compound	symmetry	system	theory	result
HfTiGe₂Si₂	C2, monoclinic	fixed TiTaGe₂Si₂ cell	DFT-PBEsol	density of states within about 0.2 eV of the Fermi level 0.337 states/eV per atom
MnFe2Co	P2/m	-1% biaxial strain in the (001) plane	DFT-r2SCAN	density of states within about 0.2 eV of the Fermi level 0.592 states/eV per atom; mean Fermi velocity 3.481 10⁵ m/s; spin polarisation near the Fermi level -36.07 %; largest spin moment on one atom 3.178 μB